Simulation summary

Rh (001) deposited on NaF (001) | r²SCAN+rVV10 with HSE06 band edges | Schottky barrier to the conduction band 4.37 eV
La4Rh3/InAs (100) interface | r²SCAN with HSE06 band edges (remark: this method failed its lab check) | Schottky barrier to the conduction band -0.85 eV | Schottky barrier to the valence band 1.09 eV
AuIn2 on ZnO(000-1) | r²SCAN with HSE06 band edges (remark: this method failed its lab check) | Schottky barrier to the conduction band 0.43 eV | Schottky barrier to the valence band 2.07 eV
P4/nmm ZrS(001) on Cmcm InPO4(011) | r²SCAN+rVV10 with HSE06 band edges (remark: this method failed a lab check: a barrier's change between two metals on one substrate) | Schottky barrier to the conduction band 0.93 eV | Schottky barrier to the valence band 3.60 eV